TASK predicts that oxygen vacancy near the a-HfO₂/a-In₂O₃ interface (0.7 Å into the amorphous HfO2 from interface 2, at a site bonded to 2 Hf + 2 In) (remark: one site in one model; one charge is only metastable; a nearby site is lower; a lower state of another sort isn't counted; not converged with the cell's size; a lower structure may be missing; the same calculation in HSE06 missed its lab check) has an E(+2/0) − EV, with EV of amorphous In₂O₃ of 3.09 eV.